First-principles data

AuBaSn (space group #44) | r²SCAN | single-crystal elastic constant C44 27.0 GPa | single-crystal elastic constant C55 34.8 GPa | single-crystal elastic constant C66 24.3 GPa
Ba₂Pd₃Sb₄Sc (space group #115) | r2SCAN+rVV10 | intensity reflection coefficient at 450 nm 41 % | intensity reflection coefficient at 550 nm 39 % | intensity reflection coefficient at 633 nm 36 % | intensity reflection coefficient at 650 nm 36 %
Y2ZrCo2 (space group Immm) | r²SCAN | shear modulus μ 32.7 GPa | Young's modulus 85.8 GPa | Poisson ratio 0.31 | volumetric mass density 6.21 g/cm^3 | bulk modulus (K) 73.0 GPa | elastic anisotropy index Aᵁ 1.1
Ag₃In (space group #59) | r²SCAN | unscreened free-carrier plasma energy ħω_p 8.05 eV | smallest eigenvalue of the unscreened plasma frequency tensor 7.78 eV | −ε1/ε2 at 633 nm 2.6 | solar energy absorption of an opaque layer 19 % | visible light transmittance of a 10 nm film 45 % | hyperbolic window width 0.00 eV